delta-Pd2Al3 [P-3m1], Lu substituting for Pd, 1 in 12
functional: r2SCAN
cell parameter a: 4.264 Å
cell parameter along the c axis: 5.251 Å
⟨d⟩ from the doped site to its 11 NNs: 2.925 Å
relative change in mean atomic volume: 4.088 %

V3WMn4 [Pmmm]
functional: r2SCAN
cell parameter a: 2.893 Å
unit-cell parameter b: 4.092 Å
cell parameter along the c axis: 8.157 Å

rhombohedral ZnGaAsS [R3m], gallium-site germanium, 1 in 13
functional: r2SCAN
cell parameter a: 3.922 Å
cell parameter along the c axis: 19.27 Å
⟨d⟩ from the doped site to its 4 NNs: 2.444 Å
relative change in mean atomic volume: 0.614 %

Cu2ZnGeTe4 [I-4], Br substituting for Te, 1 in 16
functional: r2SCAN
cell parameter a: 6.002 Å
cell parameter along the c axis: 12.11 Å
⟨d⟩ from the doped site to its 4 NNs: 2.714 Å
relative change in mean atomic volume: 0.216 %